Simulation summary

Re on the Mo site next to C on the S site in 2H-molybdenum disulfide (2H structure with measured lattice constants, Cs-symmetric defect in charge state -1) was studied in HSE06, where its C–Re bond length at the defect equals 1.954 Å.
Within rev-vdW-DF2, the surface reaction CH<sub>2</sub>CHCH<sub>2</sub>* → CH<sub>2</sub>CHCH* + H* on nickel-terminated δ-Ni<sub>2</sub>Si(100) (axes b < a < c) precovered with 11.5 silicon atoms/nm² (periodic surface cell of 1.05 square nanometres) (remark: the barrier may be too high, as the path starts above the reactants' lowest state; the surface itself rearranges) is found to have a C-H bond length in the transition state (breaking bond) of 1.32 Å, a modulus of the imaginary harmonic frequency of the transition structure on a rigid slab of 685 cm^-1, a net QTAIM charge on the adsorbate in the transition state of -1.11 e and a zero-point vibrational energy correction to the forward reaction barrier of -0.19 eV.
Os diffusion by exchange with a vacancy in cubic titanium carbide (space group Fm-3m, #225) (substituting for C, as a complex with a vacant C site) was studied in r2SCAN, where its net atomic charge of Os from Bader analysis, lowest-energy state equals -1.12 e, its local magnetic moment on Os in the most stable configuration equals 0 μ_B, its relaxation volume in the lowest-energy state equals 15.9 Å^3, its closest Os-Ti contact in the lowest-energy structure equals 2.16 Å and its closest Os-C contact in the lowest-energy structure equals 2.52 Å.
the reaction CO* → C* + O* on Al/Cu-terminated θ-CuAl2(101) was studied in harmonic transition-state theory on r2SCAN+rVV10//rev-vdW-DF2 (remark: the same calculation in rev-vdW-DF2 missed its lab check on barriers), where its log10 k<sub>fwd</sub> (s⁻¹) at 200 °C equals 6.5, its log10 k<sub>fwd</sub> (s⁻¹) at 300 °C equals 7.6, its log10 k<sub>fwd</sub> (s⁻¹) at 400 °C equals 8.3 and its log10 of the reactive sticking probability at 300 °C equals -2.6.
A Ga atom (bonded to 4 O; 2.98 Å from the defect) at an O vacancy holding two H (charge +2; as one H on metal and a hydroxyl; the missing O was bonded to 2 Ga and 1 Zn; nearest metals Ga at 1.9 Å, Ga at 1.9 Å, Ga at 3.5 Å, Zn at 3.8 Å and Ga at 3.8 Å) in a-GaZnO (Ga:Zn = 1:1) was studied in LAK on r2SCAN geometries (remark: such values missed their lab check; a learned potential made the glass; includes a lasting rearrangement of the glass), where its NQCC C_Q for Ga-71 equals 13.2 MHz.
Within r2SCAN molecular dynamics, the recoil ejection of Cu from the surface of clean Cu(100) (θ = 50° from the outward normal, φ random over open azimuths, highest atom Cu with 8 Cu-Cu surface bonds, E<sub>R</sub> = 8.799 eV, 1.01 nm² cell, T = 0 K, one trajectory) (remark: may be off, as the trajectory didn't conserve energy well) is found to have an E<sub>⊥</sub>(Cu) at t = 15.43 fs of 3.42 eV, an E<sub>⊥</sub>(Cu) at t = 32.56 fs of 3.58 eV, an E<sub>⊥</sub>(Cu) at t = 46.33 fs of 3.49 eV, an E<sub>⊥</sub>(Cu) at t = 62.44 fs of 2.92 eV, an E<sub>⊥</sub>(Cu) at t = 81.45 fs of 2.16 eV and an E<sub>⊥</sub>(Cu) at t = 101.61 fs of 1.46 eV.
Within r2SCAN, Pt on the Al site in alpha-alumina (net spin moment: 1 μB for charge -2, 0 μB for charge -3) (remark: one charge is never the lowest (negative U); such values missed their lab check) is found to have an E<sub>rel</sub> (q = -2, from the q = -3 geometry) of 1.52 eV, a mean number of phonons emitted (Huang–Rhys factor) on relaxing in charge state -2 from the charge -3 geometry of 54, an effective phonon frequency ħΩ for charge state -2 in the -2/-3 configuration coordinate diagram of 23 meV, an E<sub>rel</sub> (q = -3, from the q = -2 geometry) of 1.60 eV, a mean number of phonons emitted (Huang–Rhys factor) on relaxing in charge state -3 from the charge -2 geometry of 49 and an effective phonon frequency ħΩ for charge state -3 in the -2/-3 configuration coordinate diagram of 26 meV.
Within binary-encounter-Bethe (BEB) theory on G0W0 levels//ωB97X-D3(BJ), gaseous Te(tBu)F (name: (tert-butyl)fluorotellurium) (remark: not checked against measurements) is found to have an electron energy at the ionization cross section maximum of 72 eV.
Within LAK on r2SCAN geometries, an O atom (bonded to 3 Ga; 3.78 Å from the defect) at interstitial H (charge -1; as a hydroxyl; nearest metals Ga at 2.4 Å, In at 2.8 Å, Ga at 2.9 Å, Ga at 3.1 Å and Ga at 3.4 Å) in a-InGaO (In:Ga = 1:2) (remark: such values missed their lab check; a learned potential made the glass; metals trap two of the electrons, and in HSE06 such forms are almost never as stable as charge +1) is found to have a ¹⁷O QCC (C_Q) of 5.02 MHz.
Mn on the Ga site next to B on the Ga site in gallium nitride (charge +2, Cs symmetry, local vibrational mode: the 2nd highest of 8 found about its light atoms) was studied in RPBE at r2SCAN's lattice, where its ν<sub>harm</sub> equals 933 cm^-1.
H_i near the interfaces of the HfO<sub>2</sub>/SiO<sub>2</sub>/Si(001) stack (SiO<sub>2</sub>/Si(001) interface 1 (upper Si face), 1.4 Å into the a-SiO<sub>2</sub>, bound to 2 Si in the +1 charge state and 1 Si in the -1 state) was studied in HISS (remark: one site in one model; its rebonding leaves an atom further out short of a bond; the same calculation in HSE06 missed its lab check), where its thermodynamic transition level ε(0/-1) relative to the Si valence band maximum equals 1.14 eV.
Ge-O bond breaking by H<sub>3</sub>PO<sub>4</sub>(aq) in GeO<sub>2</sub> modeled as a Ge(OGeH<sub>3</sub>)(OH)<sub>2</sub>-OGeH<sub>3</sub> cluster (microsolvated by 3 extra waters, 1 mol/L etchant, associative route) was studied in ωB97M-V/C-PCM//B3LYP-D4 (remark: this method missed its lab check), where its ΔG of the reactant complex vs. separated reactants (25 °C) equals 2.5 kJ/mol, its free-energy difference at 25 °C (first intermediate, an adduct, minus separated reactants) equals 11.5 kJ/mol, its Gibbs free energy change from the separated reactants to the second intermediate, an adduct, at 25 °C equals 19.5 kJ/mol, its G<sub>rel</sub>(TS2) at 25 °C (Ge–O bond rupture, isolated reactants = 0) equals 25.1 kJ/mol and its relative Gibbs energy of the post-reaction complex (25 °C, separated reactants as zero) equals 13.4 kJ/mol.
Within RPBE at r2SCAN's lattice, Sc on Hf's site next to Si on Hf's site in monoclinic HfO2 (space group P21/c) (charge -2, C1 symmetry) is found to have an average Si–O bond length over 3 bonds to the defect Si of 1.692 Å.
Within HSE06 on r2SCAN geometries, a Ga atom (neighbours O at 1.81, 1.82 and 1.89 Å; H at 1.65 Å; nearest metal In at 3.30 Å; 1.65 Å from the defect) at an O vacancy holding two H (charge 0; as two H on metals; the missing O was bonded to 2 In and 1 Ga; nearest metals Ga at 1.9 Å, In at 2.0 Å, In at 2.1 Å, In at 3.4 Å and In at 3.8 Å) in a-InGaO (In:Ga = 2:1) (remark: such values missed their lab check; a learned potential made the glass; the structure isn't a minimum in HSE06; includes a lasting rearrangement of the glass) is found to have a NQCC C_Q for Ga-71 of 14.6 MHz and an EFG asymmetry parameter η of 0.67.
Zr on the Al site in aluminum nitride (charge state -1, 2 unpaired electrons, free-carrier scattering neglected, directionally averaged) was studied in PBEsol (partly with r2SCAN force constants) + T-matrix and Boltzmann transport (remark: the same calculation in r2SCAN missed its lab check on dopants that give free carriers; the defect's scattering is probably a little low; leaves out scattering by the defect's spin or reorientation; from a small supercell, whose images affect the defect strongly), where its number density of defects degrading the 300 K lattice thermal conductivity by 10% equals 2.2e+18 cm⁻³ and its number density of defects degrading the 300 K lattice thermal conductivity by 50% equals 3.7e+19 cm⁻³.
Within r2SCAN+rVV10, the etch step F(g) → F (on the site's own Ge), with the surface's Ge-Ge parted (the first reaction of F• near the Ge-Ge chain bond of (*Ge)(*GeH)GeF2; once the site has reacted with 1 HF) on Ge(110):H with one H per top Ge (in-plane supercell area: 1.36 nm2) is found to have a ZPE correction to the reaction energy (separated reactants → product) of 0.06 eV.
Fe on Hf's site in HfSiO4 (space group I41/amd) (charge -2, spin 2, about D2d symmetry, nucleus: Si with 4 O at 1.60 to 1.64 Å, 3.6 Å from the atom with the most spin, mean of 4 alike) was studied in PBEsol on HSE06 geometries (remark: the isotropic part lacks core polarization), where its isotropic ²⁹Si hyperfine parameter A<sub>iso</sub> equals -3.51 MHz and its anisotropic ²⁹Si hyperfine constant b (A∥ = a + 2b) equals -0.49 MHz.
Within LC-ωPBE-D3(BJ)/SMD//B3LYP-D4 with no outer waters, the aqueous conversion of [HfF4(H2O)4] (dodecahedral, singlet) to [HfF4(H2O)3] (capped trigonal prismatic, singlet) (balanced with H2O(l)) (remark: not checked against measurements) is found to have a standard Gibbs free energy change at 25 °C of -18.8 kJ/mol.
Within r2SCAN with semicore states, a Zn atom (bonded to 5 O at 1.97 to 2.33 Å) in a-GaZnO (Ga:Zn = 1:5) (quenched structure 6, no defects) (remark: such values missed their lab check; a learned potential made the glass) is found to have a zinc-67 quadrupolar coupling C_Q of 26.7 MHz.
An H atom (neighbours Zn at 1.67 Å (which has 4 O), Ga at 2.04 Å (4 O), In at 2.17 Å (5 O), In at 2.32 Å (6 O); nearest O at 2.40 and 2.42 Å) at interstitial H (charge -1; as H on metal; nearest metals Zn at 1.7 Å, Ga at 2.0 Å, In at 2.2 Å, In at 2.3 Å and Zn at 2.9 Å) in a-In–Ga–Zn–O with cation ratio In:Ga:Zn = 2:3:1 was studied in LAK on r2SCAN geometries (remark: such values missed their lab check, which had only other elements; a learned potential made the glass; usually not the lowest form at this charge), where its C_Q(²H) equals 0.039 MHz and its EFG asymmetry parameter η equals 0.18.
Within r2SCAN, an O atom (bonded to 2 In and 2 Zn; 3.89 Å from the defect) at two interstitial H from a split H2 (charge 0; as one H on metal and a hydroxyl; the metals nearest to either H are Zn at 1.7 Å, In at 2.1 Å, Zn at 2.5 Å, Zn at 2.5 Å and In at 2.7 Å) in a-InGaZnO<sub>4</sub> (cooling rate 270 K/ps) (remark: not checked against measurements; a learned potential made the glass; with the core hole its sign may differ) is found to have an O 1s binding energy shift in the initial-state approximation, relative to the O mean in the pristine film of -0.29 eV and an initial-state O 1s core-level binding energy shift relative to the same atom in the defect-free structure of 0.20 eV.
interstitial H in amorphous In-Ga-Mg-O with an In:Ga:Mg atomic ratio of 1:1:1 was studied in HISS (remark: a learned potential made the glass; the activation energy is too high, to judge by measurements on In-Ga-Zn oxides), where its standard deviation across samples of the long-range diffusion barrier starting from the lowest-energy site, charge +1 equals 0.32 eV.
SiH<sub>4</sub>* → SiH<sub>3</sub>* + H* on Mo(321) precovered with 10.8 F/nm² (periodic surface cell of 1.11 square nanometres) was studied in harmonic transition-state theory on rev-vdW-DF2 (remark: this method missed its lab check on clean surfaces' barriers; the layer rearranges into a higher form than its reference, and a lower one may exist; an adsorbed state may be short-lived; it may split as it lands; the saddle has no imaginary mode on a rigid slab), where its log10 k<sub>fwd</sub> (s⁻¹) at 200 °C equals 11.4, its log10 k<sub>fwd</sub> (s⁻¹) at 300 °C equals 11.6 and its log10 k<sub>fwd</sub> (s⁻¹) at 400 °C equals 11.8.
Within r2SCAN, Pb on Hf's site at the I2 stacking fault on (0001) in Hf (space group P63/mmc) (remark: not checked against measurements) is found to have a segregation energy at the site closest to the fault plane (negative = bound) of -0.557 eV.